First-principles data

HSE run on diamond (111) terminated with 2/3 F and 1/3 H under −1.7% strain finished: ionisation potential = 7.21 eV, electron affinity = 1.87 eV
r2SCAN run on silicon (111) surface strained by +2.5% with hydrogen on two-thirds of its sites and iodine on the rest finished: ionisation potential = 5.08 eV, electron affinity = 4.50 eV